Computed values

## OH-terminated amorphous TiO₂ (4.1 OH nm⁻²), reaction Ru(chd)(CO)3 → Ru(chd)(CO)2* + CO (Ru(chd)(CO)3 = tricarbonyl(1,3-cyclohexadiene)ruthenium), 1.46 nm² surface unit cell, gas-phase pressure of 10 Pa
transition-state theory on optB88-vdW//r2SCAN+rVV10 results
remark: r2SCAN+rVV10 missed its lab check on sticking probabilities; a lower path may exist; one patch of a glass that a learned potential made
lg(r_net / s⁻¹) per site, competing pathways excluded, T = 150 °C: -9.2
lg(r_net / s⁻¹) per site, competing pathways excluded, T = 250 °C: -7.6
lg(r_net / s⁻¹) per site, competing pathways excluded, T = 350 °C: -6.5
lg(r_net / s⁻¹) per site, competing pathways excluded, T = 450 °C: -5.7